Simulation summary

r2SCAN predicts that the (0001) surface plane of Rh4Pd2Pt [R3m] (remark: on the Pt side of (0001), nearest to Pt) has a dissociative adsorption barrier of gas-phase H2 (r2SCAN) of 0.06 eV. r2SCAN gives the (011) surface plane of CsAg2Te2 [P-1] an E_ads of HCOO (r2SCAN) of -1.16 eV. HSE06 predicts that Ga7P7H3Cl3 [Pmn2_1] has a computed smallest valence-to-conduction band separation at the same k-point of 2.62 eV and a computed Eg (with SOC) of 2.61 eV. r2SCAN+U gives alpha-manganese orthogermanate an overpotential for water oxidation to O₂ of 0.60 V, a free energy change from *OH to *O of 1.39 eV, a ΔG_OH* of 0.53 eV and an absolute deviation of ΔG_O − ΔG_OH from 1.6 eV of 0.21 eV. r2SCAN+rVV10 gives CdSnAs2 [P2/m] a rigidity modulus of 18 GPa and an elastic modulus of 44 GPa. In experiments on CdSnAs2 (I-42d), the Young's modulus is 75.3 GPa. r2SCAN (on a learned potential's structures, which DFT didn't relax again where its forces were small, with any size correction from that potential's own relaxations) predicts that Ca13Cd4O17 [P4/mmm] (ion: Cu, by: interstitial, directions: 1) has a lowest energy barrier for long-range migration of interstitial Cu of 2.92 eV. HSE06+D3 predicts that famatinite-type In0.25Ga0.75P has a computed smallest valence-to-conduction band separation at the same k-point of 2.25 eV, a computed Eg (with SOC) of 2.21 eV, a ρ_calc of 4.46 g/cm^3 and an energy relative to competing phases of 14 meV per atom. r2SCAN+U gives copper(II) nitrate [I4_1/a] (remark: the magnetic order is undecided) a net magnetic moment μ of 0.11 Bohr magnetons per atom. HSEsol gives K5Pb3CuI12 [P1] a net magnetic moment μ of 0.00 Bohr magnetons per atom. r2SCAN predicts that Hf9C6Sb2 [C2/m] has a rigidity modulus of 98 GPa and an elastic modulus of 244 GPa. r2SCAN+U+rVV10 predicts that Cu5O4Cl [P2_1/m] has a ΔHf of -0.73 eV per atom. r2SCAN predicts that HoRh2P2 [P-3m1] has a ρ_calc of 8.51 g/cm^3, an energy relative to competing phases of 21 meV per atom and a density of states at the Fermi level of 0.46 per eV per atom. r2SCAN predicts that LiZnFeMo3O8 [R3m] has a compression modulus of 188 GPa. r2SCAN predicts that Sc4Ta3C7 [R-3m] has a rigidity modulus of 165 GPa and an elastic modulus of 399 GPa. r2SCAN gives Cr2SiB2 [P-4m2] an average volume per atom of 9.6 Å^3/atom. r2SCAN gives the (110) surface plane of HfSn2O6 [P4_2/mnm] an ionisation energy of 7.73 eV. PBEsol gives the (130) surface of La2AcS4 [Cmcm] a work function Φ of 2.46 eV. r2SCAN predicts that ScHf3C3N [Pm-3m] has a compression modulus of 236 GPa. HSE06 gives Ga2SiO5 [P2_1/m] a net magnetic moment μ of 0.00 Bohr magnetons per atom. r2SCAN+U gives potassium orthovanadate [P2_13] a ΔHf of -2.30 eV per atom. r2SCAN+rVV10 gives BiIrS3 [Pnma] a compression modulus of 70 GPa. HSE06 gives Ba3V4O13 [C2/c] a computed smallest valence-to-conduction band separation at the same k-point of 4.74 eV, a ρ_calc of 3.99 g/cm^3 and an energy relative to competing phases of -5 meV per atom. r2SCAN predicts that Fe8Co16Sn7P [Fm-3m] has an average volume per atom of 13.0 Å^3/atom. r2SCAN predicts that MgCd8TeS8 [P-31m] has a ΔHf of -0.77 eV per atom.